Calculated properties

At the r2SCAN with HSE06's shift level, amorphous Ge$_{33}$Se$_{33}$Te$_{34}$ (remark: a learned potential made the glass) shows a refractive index at 1550 nm of 3.370. According to DFT-r2SCAN, amorphous Si69Ca18P13 oxide (remark: a learned potential made the glass) has a static dielectric constant of 5.37. At the DFT-r2SCAN level, amorphous B$_9$Nb$_{36}$Zr$_{55}$ (remark: a learned potential made the glass) shows a density of 7.046 g/cm³, a mean coordination of 12.2, a mean bond length of 3.063 Å and a formation energy of 0.0691 eV/atom. According to DFT-r2SCAN, amorphous Fe$_{78}$P$_{22}$ (remark: a learned potential made the glass) has a density of 7.092 g/cm³, a mean coordination of 12.2, a mean bond length of 2.563 Å and a formation energy of -0.128 eV/atom. At the r2SCAN+rVV10 level, amorphous Al$_{0.65}$B$_{0.35}$O$_x$N$_y$ (N/(N+O) = 0.39) (remark: a learned potential made the glass) shows a density of 2.762 g/cm³, a Young's modulus of 151 GPa, a mean coordination of the cations of 3.87, a mean bond length of 1.728 Å and a formation energy of -2.22 eV/atom. According to r2SCAN+rVV10, amorphous Zn$_{0.64}$In$_{0.36}$O$_{1.18}$ (remark: a learned potential made the glass) has a density of 6.134 g/cm³, a Young's modulus of 96.3 GPa, a mean coordination of the cations of 4.62, a mean bond length of 2.054 Å and a formation energy of -1.63 eV/atom. According to r2SCAN+rVV10, amorphous Al$_{0.75}$Si$_{0.25}$O$_x$N$_y$ (N/(N+O) = 0.16) (remark: a learned potential made the glass) has a density of 2.988 g/cm³, a Young's modulus of 147 GPa, a mean coordination of the cations of 4.36, a mean bond length of 1.785 Å and a formation energy of -2.80 eV/atom. According to r2SCAN+rVV10, amorphous Ge$_{35}$Se$_{65}$ (remark: a learned potential made the glass) has a density of 4.230 g/cm³, a Young's modulus of 16.1 GPa, a mean coordination of 2.69, a mean bond length of 2.385 Å and a formation energy of -0.199 eV/atom. According to DFT-r2SCAN, amorphous Zr$_{0.52}$Sr$_{0.33}$La$_{0.15}$O$_x$N$_y$ (N/(N+O) = 0.43) (remark: a learned potential made the glass) has a static dielectric constant of 22.4. According to r2SCAN with HSE06's shift, amorphous Si88N12 at 2.376 g/cm³ (remark: a learned potential made the glass; this method failed a lab check: refractive index) has a refractive index at 633 nm of 3.990. At the r2SCAN with HSE06's shift level, amorphous Si$_{0.7}$Ge$_{0.25}$P$_{0.05}$O$_{2.025}$ (remark: a learned potential made the glass) shows a calculated Tauc gap of 6.06 eV and a refractive index at 633 nm of 1.508. According to r2SCAN with HSE06's shift, amorphous Si$_{0.71}$Ca$_{0.29}$O$_x$N$_y$ (N/(N+O) = 0.18) (remark: a learned potential made the glass) has a calculated Tauc gap of 5.27 eV and a refractive index at 633 nm of 1.652. At the DFT-r2SCAN level, amorphous Hf52Si32La16 oxynitride with 20% N (remark: a learned potential made the glass) shows a static dielectric constant of 16.4. According to r2SCAN+rVV10, amorphous Si$_{0.62}$Al$_{0.22}$B$_{0.16}$O$_x$N$_y$ (N/(N+O) = 0.34) (remark: a learned potential made the glass) has a density of 2.640 g/cm³, a Young's modulus of 126 GPa, a mean coordination of the cations of 3.87, a mean bond length of 1.673 Å and a formation energy of -2.21 eV/atom. According to DFT-r2SCAN, amorphous Sn71W20Ge9 oxide (remark: a learned potential made the glass) has a static dielectric constant of 13.7. At the r2SCAN with HSE06's shift level, amorphous Sn13Se87 (remark: a learned potential made the glass) shows a refractive index at 1550 nm of 2.703. At the r2SCAN with HSE06's shift level, amorphous In$_{0.78}$Zn$_{0.22}$O$_{1.39}$ (remark: a learned potential made the glass) shows a refractive index at 633 nm of 2.151. At the r2SCAN+rVV10 level, amorphous Hf$_{0.85}$Nb$_{0.1}$Al$_{0.05}$O$_{2.025}$ (remark: a learned potential made the glass) shows a density of 8.608 g/cm³, a Young's modulus of 137 GPa, a mean coordination of the cations of 6.23, a mean bond length of 2.080 Å and a formation energy of -3.60 eV/atom. According to DFT-r2SCAN, amorphous Zr48Ta29Al18Si5 oxide (remark: a learned potential made the glass) has a static dielectric constant of 17.5. According to r2SCAN with HSE06's shift, amorphous Ti$_{0.59}$Al$_{0.29}$Ta$_{0.12}$O$_{1.915}$ (remark: a learned potential made the glass) has a calculated Tauc gap of 4.24 eV and a refractive index at 633 nm of 2.153. At the DFT-r2SCAN level, amorphous Si$_{0.57}$N$_{0.36}$C$_{0.07}$ (ρ = 2.691 g/cm³) (remark: a learned potential made the glass) shows a static dielectric constant of 12.4. At the r2SCAN with HSE06's shift level, amorphous Al$_{0.62}$Ge$_{0.2}$Si$_{0.18}$O$_{1.69}$ (remark: a learned potential made the glass) shows a calculated Tauc gap of 4.69 eV and a refractive index at 633 nm of 1.676. At the r2SCAN+rVV10 level, amorphous Ge$_{26}$Se$_{41}$Si$_{33}$ (remark: a learned potential made the glass) shows a density of 3.922 g/cm³, a Young's modulus of 43.5 GPa, a mean coordination of 3.18, a mean bond length of 2.386 Å and a formation energy of -0.114 eV/atom. At the r2SCAN with HSE06's shift level, amorphous Ge$_{47}$Se$_{16}$Te$_{37}$ (remark: a learned potential made the glass; this method failed a lab check: Tauc gap, between like materials) shows a calculated Tauc gap of 0.552 eV.